We ran rev-vdW-DF2 on the band of the C-H stretch of CH2 bonded to two C (mixed with the symmetric C-H stretch of CH2 bonded to two C; one mode per cell) at the reacting site after the step O-H* + Ir(EtCp)(cod) → O-Ir(cod)* + EtCpH (cod = 1,5-cyclooctadiene) on hydroxylated (101) face of α-cristobalite SiO2 with 4.9 OH nm⁻² present as single silanols (supercell cross-section 1.6 nm²) (remark: such values missed their lab check in r2SCAN+rVV10; the product may have lower forms) and found that its harmonic vibrational frequency is 2908 1/cm.